First-principles data

Q: What does ωB97M-V//PBE0-D3(BJ) give for the gas-phase reaction LaCp2Cl → LaCp2 + Cl (remark: not checked against measurements)?
A: The bond dissociation enthalpy at 298 K is 535.5 kJ/mol, the Gibbs energy of reaction at 298 K and 1 bar is 506 kJ/mol, the Gibbs energy of reaction at 500 K and 1 bar is 484 kJ/mol and the Gibbs energy of reaction at 700 K and 1 bar is 461 kJ/mol.

Task: estimate the ωB97M-V//PBE0-D3(BJ) result for the gas-phase reaction Mo(OEt)4 → Mo(OEt)3 + OEt (remark: not checked against measurements).
Answer: bond dissociation enthalpy at 298 K 309.1 kJ/mol, Gibbs energy of reaction at 298 K and 1 bar 253 kJ/mol, Gibbs energy of reaction at 500 K and 1 bar 213 kJ/mol and Gibbs energy of reaction at 700 K and 1 bar 174 kJ/mol

Task: estimate the ωB97M-V//PBE0-D3(BJ) result for the gas-phase reaction ScCp2(SiH3) → ScCp2 + SiH3 (remark: not checked against measurements).
Answer: bond dissociation enthalpy at 298 K 241.6 kJ/mol, Gibbs energy of reaction at 298 K and 1 bar 196 kJ/mol, Gibbs energy of reaction at 500 K and 1 bar 164 kJ/mol and Gibbs energy of reaction at 700 K and 1 bar 133 kJ/mol

Task: estimate the ωB97M(2)//PBE0-D3(BJ) result for the gas-phase reaction MnCp(C2H4)(CO)2 → MnCp(C2H4)(CO) + CO (remark: this method missed its lab check; far from the other functionals).
Answer: bond dissociation enthalpy at 298 K 268.3 kJ/mol

Task: estimate the ωB97M-V//PBE0-D3(BJ) result for the gas-phase reaction YCp2(NHtBu) → YCp2 + NHtBu (remark: not checked against measurements).
Answer: bond dissociation enthalpy at 298 K 393.2 kJ/mol, Gibbs energy of reaction at 298 K and 1 bar 334 kJ/mol, Gibbs energy of reaction at 500 K and 1 bar 292 kJ/mol and Gibbs energy of reaction at 700 K and 1 bar 250 kJ/mol

Task: estimate the ωB97M(2)//PBE0-D3(BJ) result for the gas-phase reaction GeH3(CF3) → GeH3 + CF3.
Answer: bond dissociation enthalpy at 298 K 324.0 kJ/mol

Task: estimate the ωB97M(2)//PBE0-D3(BJ) result for the gas-phase reaction Mo(NtBu)2(OiPr)2 → Mo(NtBu)2(OiPr) + OiPr (remark: not checked against measurements).
Answer: bond dissociation enthalpy at 298 K 396.9 kJ/mol

Q: What does ωB97M-V//PBE0-D3(BJ) give for the gas-phase reaction Y(OH)3 → Y(OH)2 + OH (remark: not checked against measurements)?
A: The bond dissociation enthalpy at 298 K is 522.3 kJ/mol, the Gibbs energy of reaction at 298 K and 1 bar is 478 kJ/mol, the Gibbs energy of reaction at 500 K and 1 bar is 448 kJ/mol and the Gibbs energy of reaction at 700 K and 1 bar is 418 kJ/mol.

Q: What does PBE0-D3(BJ) give for the gas-phase reaction ZrCl3(dmae) → ZrCl3 + dmae (dmae: 2-dimethylaminoethoxo) (remark: not checked against measurements)?
A: The bond dissociation enthalpy at 298 K is 515.1 kJ/mol and the reaction entropy at 298 K and 1 bar is 210 J/(mol K).

Q: What does ωB97M-V//PBE0-D3(BJ) give for the gas-phase reaction InCl2(iPr-amd) → InCl2 + iPr-amd (iPr-amd: N,N'-diisopropylacetamidinato) (remark: not checked against measurements)?
A: The bond dissociation enthalpy at 298 K is 357.0 kJ/mol, the Gibbs energy of reaction at 298 K and 1 bar is 298 kJ/mol, the Gibbs energy of reaction at 500 K and 1 bar is 255 kJ/mol and the Gibbs energy of reaction at 700 K and 1 bar is 211 kJ/mol.

Q: What does ωB97M(2)//PBE0-D3(BJ) give for the gas-phase reaction NbEtF4 → NbF4 + Et (remark: not checked against measurements)?
A: The bond dissociation enthalpy at 298 K is 221.9 kJ/mol.

Q: What does r²SCAN-D4//PBE0-D3(BJ) give for the gas-phase reaction Zn(acac)2(PH3) → Zn(acac)2 + PH3 (acac: acetylacetonato) (remark: not checked against measurements; a ligand is only loosely held)?
A: The bond dissociation enthalpy at 298 K is 10.8 kJ/mol.

Q: What does ωB97M(2)//PBE0-D3(BJ) give for the gas-phase reaction AlMe3(PMe3) → AlMe3 + PMe3 (remark: this method missed its lab check)?
A: The bond dissociation enthalpy at 298 K is 84.7 kJ/mol.

Q: What does ωB97M-V//PBE0-D3(BJ) give for the gas-phase reaction Si(NMe2)3(NEtMe) → Si(NMe2)3 + NEtMe (remark: not checked against measurements)?
A: The bond dissociation enthalpy at 298 K is 422.9 kJ/mol, the Gibbs energy of reaction at 298 K and 1 bar is 355 kJ/mol, the Gibbs energy of reaction at 500 K and 1 bar is 309 kJ/mol and the Gibbs energy of reaction at 700 K and 1 bar is 264 kJ/mol.

Q: What does r²SCAN-D4//PBE0-D3(BJ) give for the gas-phase reaction SiF3Cl → SiF3 + Cl?
A: The bond dissociation enthalpy at 298 K is 480.1 kJ/mol.

Q: What does ωB97M-V//PBE0-D3(BJ) give for the gas-phase reaction Co(MeCp)(cod) → Co(MeCp) + cod (cod: 1,5-cyclooctadiene) (remark: not checked against measurements; unsure, as CCSD(T) disagrees)?
A: The bond dissociation enthalpy at 298 K is 239.8 kJ/mol, the Gibbs energy of reaction at 298 K and 1 bar is 172 kJ/mol, the Gibbs energy of reaction at 500 K and 1 bar is 126 kJ/mol and the Gibbs energy of reaction at 700 K and 1 bar is 80 kJ/mol.

Task: estimate the CCSD(T)//PBE0-D3(BJ) result for the gas-phase reaction As(iPr)3 → As(iPr)2 + iPr.
Answer: bond dissociation enthalpy at 298 K 247.7 kJ/mol

Q: What does ωB97M-V//PBE0-D3(BJ) give for the gas-phase reaction ReEt(CO)5 → Re(CO)5 + Et?
A: The bond dissociation enthalpy at 298 K is 220.1 kJ/mol, the Gibbs energy of reaction at 298 K and 1 bar is 167 kJ/mol, the Gibbs energy of reaction at 500 K and 1 bar is 130 kJ/mol and the Gibbs energy of reaction at 700 K and 1 bar is 93 kJ/mol.

Task: estimate the ωB97M(2)//PBE0-D3(BJ) result for the gas-phase reaction BMe(NMe2)2 → BMe(NMe2) + NMe2 (remark: not checked against measurements).
Answer: bond dissociation enthalpy at 298 K 460.0 kJ/mol

Q: What does CCSD(T)//PBE0-D3(BJ) give for the gas-phase reaction GeH2(C2H4) → GeH2 + C2H4 (remark: not checked against measurements)?
A: The bond dissociation enthalpy at 298 K is 74.1 kJ/mol.

Q: What does ωB97M-V//PBE0-D3(BJ) in PySCF give for the gas-phase reaction AlF(OH)2 → AlF(OH) + OH (remark: not checked against measurements)?
A: The bond dissociation enthalpy at 298 K is 539.1 kJ/mol.

Q: What does PBE0-D3(BJ) give for the gas-phase reaction GeCl4(OH2) → GeCl4 + H2O (remark: not checked against measurements; a ligand is only loosely held)?
A: The bond dissociation enthalpy at 298 K is 5.5 kJ/mol and the reaction entropy at 298 K and 1 bar is 84 J/(mol K).

Task: estimate the r²SCAN-D4//PBE0-D3(BJ) result for the gas-phase reaction InH2Br → InHBr + H (remark: not checked against measurements).
Answer: bond dissociation enthalpy at 298 K 274.9 kJ/mol

Task: estimate the r²SCAN-D4//PBE0-D3(BJ) result for the gas-phase reaction InPhCl2 → InCl2 + Ph (remark: not checked against measurements).
Answer: bond dissociation enthalpy at 298 K 271.7 kJ/mol

Task: estimate the r²SCAN-D4//PBE0-D3(BJ) result for the gas-phase reaction Li(OEt) → Li + OEt (remark: not checked against measurements).
Answer: bond dissociation enthalpy at 298 K 347.8 kJ/mol

Q: What does CCSD(T)//PBE0-D3(BJ) give for the gas-phase reaction InHMe2 → InMe2 + H (remark: not checked against measurements)?
A: The bond dissociation enthalpy at 298 K is 298.4 kJ/mol.

Q: What does r²SCAN-D4//PBE0-D3(BJ) give for the gas-phase reaction MnCl → Mn + Cl?
A: The bond dissociation enthalpy at 298 K is 399.7 kJ/mol.

Task: estimate the PBE0-D3(BJ) result for the gas-phase reaction GeCl3(OtBu) → GeCl2(OtBu) + Cl.
Answer: bond dissociation enthalpy at 298 K 370.3 kJ/mol and reaction entropy at 298 K and 1 bar 145 J/(mol K)

Q: What does CCSD(T)//PBE0-D3(BJ) give for the gas-phase reaction Rh(CO)3(NO) → Rh(CO)2(NO) + CO (remark: not checked against measurements; a large T1 diagnostic)?
A: The bond dissociation enthalpy at 298 K is 94.9 kJ/mol.

Q: What does ωB97M-V//PBE0-D3(BJ) give for the gas-phase reaction Ni(allyl)(hfac) → Ni(hfac) + allyl (hfac: hexafluoroacetylacetonato) (remark: not checked against measurements; unsure, as CCSD(T) disagrees)?
A: The bond dissociation enthalpy at 298 K is 238.7 kJ/mol, the Gibbs energy of reaction at 298 K and 1 bar is 181 kJ/mol, the Gibbs energy of reaction at 500 K and 1 bar is 140 kJ/mol and the Gibbs energy of reaction at 700 K and 1 bar is 100 kJ/mol.

Q: What does ωB97M(2)//PBE0-D3(BJ) give for the gas-phase reaction BiH2Cl → BiH2 + Cl (remark: not checked against measurements)?
A: The bond dissociation enthalpy at 298 K is 294.6 kJ/mol.

Q: What does ωB97M-V//PBE0-D3(BJ) give for the gas-phase reaction Sc(SH)3 → Sc(SH)2 + SH (remark: not checked against measurements)?
A: The bond dissociation enthalpy at 298 K is 377.2 kJ/mol, the Gibbs energy of reaction at 298 K and 1 bar is 331 kJ/mol, the Gibbs energy of reaction at 500 K and 1 bar is 299 kJ/mol and the Gibbs energy of reaction at 700 K and 1 bar is 268 kJ/mol.